Relaxed structures from a DFT study of these cases:
- a layer of atomic N on the Si-terminated NbSi2(10-12) surface; 4.9 N atoms/nm²
- subsurface interstitial N under the Si-terminated NbSi2(10-12) surface
- inward diffusion of N at the Si-terminated NbSi2(10-12) surface
- outward diffusion of N at the Si-terminated NbSi2(10-12) surface
- the transition state for diffusion of N into the Si-terminated NbSi2(10-12) surface

They can include metastable forms, forms that only their symmetry keeps from distorting, and reference structures, such as a clean host or a free molecule. Many lattices were held, and may come from another functional. Learned potentials proposed many of the starting structures, and made any amorphous part.

A slab (5 N, 24 Nb and 52 Si atoms), relaxed in rev-vdW-DF2 with the first 24 atoms held:
81
Lattice="9.6135 0 0 0 10.6258 0 0 0 23.9" pbc="T T F"
Si 1.15 6.619 5.537
Si 5.957 6.619 5.537
Si 3.553 10.208 5.5
Si 8.36 10.208 5.5
Si 2.403 2.51 5.987
Si 7.21 2.51 5.987
Si 3.657 5.579 6.362
Si 8.464 5.579 6.362
Nb 1.202 9.098 6.381
Nb 6.008 9.098 6.381
Nb 0 1.47 6.812
Nb 4.807 1.47 6.812
Nb 1.202 4.468 7.243
Nb 6.008 4.468 7.243
Si 3.657 7.987 7.262
Si 8.464 7.987 7.262
Si 2.403 0.43 7.637
Si 7.21 0.43 7.637
Si 3.553 3.358 8.124
Si 8.36 3.358 8.124
Si 1.15 6.947 8.087
Si 5.957 6.947 8.087
Si 0 9.874 8.573
Si 4.807 9.874 8.573
Si 1.265 2.31 8.93
Si 6.071 2.32 8.925
Nb 3.586 5.847 8.991
Nb 8.406 5.85 8.979
Nb 2.398 8.839 9.429
Nb 7.206 8.842 9.419
Nb 8.419 1.127 9.735
Si 1.225 4.724 9.832
Si 6.011 4.749 9.823
Nb 3.61 1.22 9.865
Si 0.002 7.822 10.242
Si 4.8 7.819 10.24
Si 1.149 0.106 10.745
Si 5.945 0.103 10.739
Si 3.55 3.705 10.704
Si 8.226 3.983 10.745
Si 2.394 6.639 11.172
Si 7.188 6.688 11.151
N 8.406 2.347 11.338
Nb 1.125 2.623 11.603
Nb 6.086 2.629 11.592
Si 3.665 9.71 11.598
Si 8.482 9.713 11.577
Nb 4.808 5.621 12.011
Nb 0.018 5.664 12.015
Nb 5.993 8.606 12.443
Si 3.684 1.524 12.476
Nb 1.211 8.59 12.453
Si 2.417 4.614 12.785
Si 8.586 1.496 12.851
Si 7.174 4.65 12.91
Si 1.156 0.445 13.344
Si 6.005 0.465 13.336
Si 3.549 7.491 13.315
Si 8.355 7.508 13.311
Si 4.855 3.376 13.786
Si 9.587 3.505 13.793
Si 1.216 6.439 14.221
Si 6.05 6.506 14.227
Nb 8.399 9.941 14.218
Nb 3.578 9.989 14.256
Nb 2.467 2.339 14.682
Nb 7.195 2.48 14.685
Nb 8.408 5.393 15.032
Nb 3.517 5.184 15.056
Si 0.947 8.762 15.084
Si 5.732 8.819 15.109
Si 5.242 1.146 15.632
Si 9.549 1.382 15.552
N 3.53 1.042 15.683
Si 6.003 4.588 15.785
Si 3.571 7.724 15.879
Si 8.347 7.802 15.912
N 2.407 9.005 15.942
N 7.233 9.12 15.923
N 2.293 3.986 16.023
Si 0.564 3.711 16.147

A slab (5 N, 24 Nb and 52 Si atoms), relaxed in rev-vdW-DF2 with the first 24 atoms held:
81
Lattice="9.6135 0 0 0 10.6258 0 0 0 23.9" pbc="T T F"
Si 1.15 6.619 5.537
Si 5.957 6.619 5.537
Si 3.553 10.208 5.5
Si 8.36 10.208 5.5
Si 2.403 2.51 5.987
Si 7.21 2.51 5.987
Si 3.657 5.579 6.362
Si 8.464 5.579 6.362
Nb 1.202 9.098 6.381
Nb 6.008 9.098 6.381
Nb 0 1.47 6.812
Nb 4.807 1.47 6.812
Nb 1.202 4.468 7.243
Nb 6.008 4.468 7.243
Si 3.657 7.987 7.262
Si 8.464 7.987 7.262
Si 2.403 0.43 7.637
Si 7.21 0.43 7.637
Si 3.553 3.358 8.124
Si 8.36 3.358 8.124
Si 1.15 6.947 8.087
Si 5.957 6.947 8.087
Si 0 9.874 8.573
Si 4.807 9.874 8.573
Si 1.344 2.354 8.739
Si 6.066 2.302 8.937
Nb 3.584 5.844 8.985
Nb 8.394 5.84 8.981
Nb 2.403 8.793 9.402
Nb 7.186 8.836 9.432
Si 6.048 4.733 9.838
Nb 3.519 1.211 9.864
Nb 8.482 1.212 9.86
Si 1.245 4.721 9.854
N 1.219 1.431 10.234
Si 4.791 7.813 10.238
Si 9.596 7.776 10.263
Si 5.925 0.116 10.727
Si 3.544 3.728 10.704
Si 8.337 3.725 10.699
Si 0.993 10.417 10.724
Si 2.377 6.65 11.182
Si 7.18 6.642 11.164
Nb 5.98 2.606 11.567
Si 3.61 9.715 11.608
Si 8.392 9.7 11.618
Nb 1.2 2.745 11.769
Nb 4.806 5.627 12.004
Nb 9.608 5.615 12.02
Nb 5.97 8.597 12.429
Si 3.646 1.518 12.513
Si 8.453 1.489 12.519
Nb 1.178 8.602 12.486
Si 7.188 4.581 12.82
Si 2.431 4.702 12.839
Si 5.904 0.441 13.334
Si 3.535 7.5 13.315
Si 8.332 7.489 13.314
Si 1.065 0.467 13.411
Si 4.804 3.378 13.777
Si 9.488 3.429 13.813
Si 1.159 6.43 14.239
Si 6.039 6.464 14.209
Nb 8.326 9.943 14.246
Nb 3.525 9.986 14.268
Nb 7.156 2.411 14.553
Nb 2.427 2.356 14.709
Nb 8.36 5.37 15.002
Nb 3.517 5.208 15.096
Si 0.885 8.764 15.11
Si 5.686 8.767 15.087
Si 9.484 1.409 15.508
Si 5.185 1.218 15.608
N 3.485 1.033 15.712
Si 5.98 4.501 15.749
Si 3.507 7.726 15.895
Si 8.304 7.779 15.928
N 7.173 9.094 15.918
N 2.232 4.023 16.011
N 2.352 9.007 15.956
Si 0.517 3.725 16.194

A slab (5 N, 24 Nb and 52 Si atoms), relaxed in rev-vdW-DF2 with the first 24 atoms held:
81
Lattice="9.6135 0 0 0 10.6258 0 0 0 23.9" pbc="T T F"
Si 1.15 6.619 5.537
Si 5.957 6.619 5.537
Si 3.553 10.208 5.5
Si 8.36 10.208 5.5
Si 2.403 2.51 5.987
Si 7.21 2.51 5.987
Si 3.657 5.579 6.362
Si 8.464 5.579 6.362
Nb 1.202 9.098 6.381
Nb 6.008 9.098 6.381
Nb 0 1.47 6.812
Nb 4.807 1.47 6.812
Nb 1.202 4.468 7.243
Nb 6.008 4.468 7.243
Si 3.657 7.987 7.262
Si 8.464 7.987 7.262
Si 2.403 0.43 7.637
Si 7.21 0.43 7.637
Si 3.553 3.358 8.124
Si 8.36 3.358 8.124
Si 1.15 6.947 8.087
Si 5.957 6.947 8.087
Si 0 9.874 8.573
Si 4.807 9.874 8.573
Si 1.247 2.303 8.926
Si 6.065 2.301 8.911
Nb 3.589 5.836 8.977
Nb 8.406 5.834 8.975
Nb 2.391 8.826 9.416
Nb 7.195 8.82 9.427
Nb 8.406 1.189 9.847
Si 1.245 4.715 9.813
Si 6.052 4.727 9.81
Nb 3.606 1.195 9.853
Si 4.795 7.801 10.216
Si 9.609 7.807 10.23
Si 1.133 0.083 10.732
Si 5.949 0.087 10.744
Si 3.543 3.688 10.666
Si 8.365 3.678 10.658
Si 7.194 6.63 11.139
Si 2.379 6.63 11.161
Nb 1.202 2.573 11.544
Nb 5.99 2.608 11.509
Si 3.631 9.663 11.586
Si 8.438 9.672 11.591
Nb 9.605 5.589 11.942
Nb 4.809 5.599 11.953
Si 3.644 1.461 12.441
Nb 5.973 8.553 12.426
Si 8.463 1.437 12.451
Nb 1.188 8.57 12.456
Si 2.393 4.575 12.76
Si 7.213 4.568 12.75
Si 1.087 0.409 13.346
Si 5.895 0.678 13.297
Si 3.548 7.408 13.343
Si 8.359 7.425 13.306
Si 9.557 3.373 13.647
Si 4.816 3.416 13.69
Si 1.183 6.368 14.183
Si 6.008 6.385 14.203
N 5.833 9.778 14.165
Nb 3.587 9.933 14.233
Nb 8.263 9.892 14.278
Nb 7.239 2.436 14.49
Nb 2.433 2.296 14.626
Nb 8.393 5.256 14.934
Nb 3.48 5.127 15.03
Si 0.943 8.72 15.077
Si 9.525 1.33 15.425
Si 5.812 8.51 15.401
N 3.667 1.019 15.598
Si 5.184 1.791 15.707
Si 5.993 4.465 15.793
Si 3.604 7.686 15.925
N 2.451 9.005 15.859
N 2.273 3.902 16.013
Si 8.519 7.59 15.958
N 7.372 8.874 16.048
Si 0.551 3.638 16.061

A slab (5 N, 24 Nb and 52 Si atoms), relaxed in rev-vdW-DF2 with the first 24 atoms held:
81
Lattice="9.6135 0 0 0 10.6258 0 0 0 23.9" pbc="T T F"
Si 1.15 6.619 5.537
Si 5.957 6.619 5.537
Si 3.553 10.208 5.5
Si 8.36 10.208 5.5
Si 2.403 2.51 5.987
Si 7.21 2.51 5.987
Si 3.657 5.579 6.362
Si 8.464 5.579 6.362
Nb 1.202 9.098 6.381
Nb 6.008 9.098 6.381
Nb 0 1.47 6.812
Nb 4.807 1.47 6.812
Nb 1.202 4.468 7.243
Nb 6.008 4.468 7.243
Si 3.657 7.987 7.262
Si 8.464 7.987 7.262
Si 2.403 0.43 7.637
Si 7.21 0.43 7.637
Si 3.553 3.358 8.124
Si 8.36 3.358 8.124
Si 1.15 6.947 8.087
Si 5.957 6.947 8.087
Si 0 9.874 8.573
Si 4.807 9.874 8.573
Si 1.256 2.303 8.924
Si 6.063 2.308 8.929
Nb 3.594 5.837 8.977
Nb 8.401 5.836 8.977
Nb 2.386 8.827 9.414
Nb 7.197 8.823 9.418
Nb 3.603 1.198 9.849
Nb 8.413 1.197 9.839
Si 1.251 4.716 9.814
Si 6.058 4.726 9.822
Si 4.8 7.799 10.224
Si 9.603 7.808 10.22
Si 1.137 0.093 10.717
Si 5.962 0.093 10.68
Si 3.552 3.683 10.678
Si 8.373 3.692 10.659
Si 2.382 6.628 11.148
Si 7.187 6.645 11.135
Nb 1.205 2.586 11.545
Nb 6.027 2.573 11.58
Si 3.631 9.669 11.565
Si 8.442 9.687 11.587
Nb 9.611 5.612 11.94
Nb 4.812 5.58 11.974
Si 3.63 1.468 12.444
Si 8.469 1.466 12.423
Nb 1.189 8.572 12.425
Nb 5.97 8.574 12.423
Si 7.231 4.608 12.744
Si 2.399 4.597 12.764
Si 5.782 0.391 13.232
Si 1.082 0.423 13.337
Si 3.543 7.43 13.274
Si 8.342 7.487 13.268
Si 4.824 3.409 13.703
Si 9.57 3.382 13.654
Si 1.18 6.378 14.174
Si 6.068 6.396 14.191
Nb 3.46 9.887 14.19
Nb 8.203 9.985 14.311
Nb 7.25 2.42 14.433
Nb 2.492 2.272 14.654
N 6.374 0.688 14.922
Nb 8.43 5.312 14.918
Nb 3.522 5.151 15.027
Si 0.865 8.729 15.033
Si 5.647 8.622 15.11
Si 9.602 1.396 15.443
N 3.687 0.99 15.483
Si 6.032 4.424 15.684
Si 3.439 7.636 15.867
Si 8.339 7.67 15.893
N 7.168 8.919 15.93
N 2.335 8.964 15.893
N 2.332 3.915 15.996
Si 0.602 3.703 16.055
Si 5.138 0.423 16.293

A slab (5 N, 24 Nb and 52 Si atoms), relaxed in rev-vdW-DF2 with the first 24 atoms held:
81
Lattice="9.6135 0 0 0 10.6258 0 0 0 23.9" pbc="T T F"
Si 1.15 6.619 5.537
Si 5.957 6.619 5.537
Si 3.553 10.208 5.5
Si 8.36 10.208 5.5
Si 2.403 2.51 5.987
Si 7.21 2.51 5.987
Si 3.657 5.579 6.362
Si 8.464 5.579 6.362
Nb 1.202 9.098 6.381
Nb 6.008 9.098 6.381
Nb 0 1.47 6.812
Nb 4.807 1.47 6.812
Nb 1.202 4.468 7.243
Nb 6.008 4.468 7.243
Si 3.657 7.987 7.262
Si 8.464 7.987 7.262
Si 2.403 0.43 7.637
Si 7.21 0.43 7.637
Si 3.553 3.358 8.124
Si 8.36 3.358 8.124
Si 1.15 6.947 8.087
Si 5.957 6.947 8.087
Si 0 9.874 8.573
Si 4.807 9.874 8.573
Si 1.254 2.304 8.923
Si 6.068 2.303 8.926
Nb 3.59 5.837 8.976
Nb 8.397 5.834 8.978
Nb 2.389 8.827 9.412
Nb 7.195 8.828 9.419
Nb 3.606 1.2 9.849
Nb 8.417 1.197 9.826
Si 1.243 4.718 9.814
Si 6.053 4.712 9.825
Si 4.797 7.803 10.224
Si 9.608 7.802 10.217
Si 1.142 0.092 10.719
Si 5.954 0.092 10.748
Si 3.543 3.688 10.671
Si 8.349 3.683 10.664
Si 2.377 6.628 11.15
Si 7.186 6.632 11.142
Nb 1.196 2.584 11.542
Nb 6.005 2.577 11.563
Si 3.641 9.673 11.579
Si 8.458 9.675 11.56
Nb 9.599 5.591 11.946
Nb 4.798 5.599 11.963
Si 8.451 1.429 12.417
Si 3.652 1.459 12.446
Nb 1.196 8.57 12.428
Nb 5.984 8.574 12.42
Si 2.387 4.609 12.748
Si 7.192 4.579 12.779
Si 1.102 0.421 13.314
Si 3.54 7.457 13.281
Si 8.344 7.452 13.26
Si 5.941 0.373 13.412
Si 9.507 3.371 13.649
Si 4.769 3.456 13.627
Si 1.164 6.364 14.183
Si 6.044 6.433 14.178
Nb 3.502 9.946 14.209
Nb 8.347 9.892 14.209
Nb 7.205 2.377 14.512
Nb 2.428 2.347 14.593
Nb 8.353 5.292 14.942
Nb 3.531 5.16 15.014
Si 0.917 8.707 15.047
Si 5.706 8.73 15.095
Si 9.522 1.371 15.372
N 3.531 1.053 15.506
Si 3.538 7.685 15.844
Si 5.971 4.246 15.897
Si 8.343 7.692 15.884
N 2.372 8.963 15.912
N 7.227 9.006 15.876
Si 0.544 3.692 16.044
N 2.26 3.98 15.963
N 5.982 2.45 16.143
Si 5.138 0.92 16.187

A slab (5 N, 24 Nb and 52 Si atoms), relaxed in rev-vdW-DF2 with the first 24 atoms held:
81
Lattice="9.6135 0 0 0 10.6258 0 0 0 23.9" pbc="T T F"
Si 1.15 6.619 5.537
Si 5.957 6.619 5.537
Si 3.553 10.208 5.5
Si 8.36 10.208 5.5
Si 2.403 2.51 5.987
Si 7.21 2.51 5.987
Si 3.657 5.579 6.362
Si 8.464 5.579 6.362
Nb 1.202 9.098 6.381
Nb 6.008 9.098 6.381
Nb 0 1.47 6.812
Nb 4.807 1.47 6.812
Nb 1.202 4.468 7.243
Nb 6.008 4.468 7.243
Si 3.657 7.987 7.262
Si 8.464 7.987 7.262
Si 2.403 0.43 7.637
Si 7.21 0.43 7.637
Si 3.553 3.358 8.124
Si 8.36 3.358 8.124
Si 1.15 6.947 8.087
Si 5.957 6.947 8.087
Si 0 9.874 8.573
Si 4.807 9.874 8.573
Si 1.253 2.3 8.928
Si 6.065 2.305 8.923
Nb 3.592 5.835 8.976
Nb 8.4 5.834 8.979
Nb 2.389 8.828 9.42
Nb 7.195 8.828 9.415
Nb 3.603 1.195 9.845
Nb 8.415 1.196 9.842
Si 1.239 4.715 9.812
Si 6.052 4.72 9.817
Si 4.804 7.8 10.232
Si 9.605 7.802 10.22
Si 1.141 0.093 10.719
Si 5.952 0.093 10.713
Si 3.544 3.676 10.665
Si 8.346 3.68 10.669
Si 2.38 6.619 11.148
Si 7.182 6.634 11.144
Nb 5.985 2.585 11.534
Nb 1.173 2.581 11.553
Si 3.648 9.677 11.58
Si 8.459 9.678 11.56
Nb 9.604 5.585 11.948
Nb 4.798 5.567 11.963
Si 3.651 1.469 12.445
Nb 1.194 8.556 12.422
Nb 5.985 8.581 12.438
Si 8.411 1.443 12.474
Si 2.396 4.579 12.736
Si 7.198 4.589 12.771
Si 1.092 0.413 13.301
Si 5.932 0.441 13.289
Si 3.532 7.417 13.299
Si 8.352 7.451 13.274
Si 4.835 3.387 13.688
Si 9.489 3.357 13.675
Si 6.03 6.432 14.143
Si 1.194 6.369 14.16
Nb 3.533 9.912 14.211
Nb 8.363 9.884 14.191
Nb 2.433 2.298 14.634
Nb 7.128 2.32 14.716
Nb 8.386 5.311 14.948
Nb 3.525 5.136 15.003
Si 0.926 8.696 15.052
Si 5.696 8.741 15.131
Si 9.563 1.327 15.391
Si 5.131 0.763 15.649
N 3.45 1.023 15.651
Si 6.023 4.647 15.795
Si 3.576 7.651 15.872
Si 8.343 7.715 15.876
N 2.394 8.925 15.901
N 7.227 9.03 15.893
N 2.252 3.949 15.95
Si 0.537 3.66 16.063
N 6.333 1.703 16.351
